When gaseous SbBr2 (name: antimony dibromide) is calculated with B2GP-PLYP-D3(BJ)//ωB97X-D3(BJ) (remark: not checked against measurements; a ground state's spin is unsure), the adiabatic electron affinity is 1.95 eV and the anion vertical detachment energy is 3.44 eV.

We ran ωB97M-V/SMD//B3LYP-D4 on the first intermediate in the aqueous cleavage of the Si-Si bond of SiH2-Si on an edge of a ten-atom cage cut from silicon and capped with H, as on a (100) face (a cluster model of silicon) by OH⁻ (3 further explicit waters, etchant at 1 mol/L, associative path; at this point: adduct) and found that its Si-Si WBO (bond to leaving group) is 0.96, its IAO atomic charge at the Si centre is 0.70 e, its IAO charge on the leaving Si is -0.01 e and its new-bond Si–O Wiberg index is 0.53.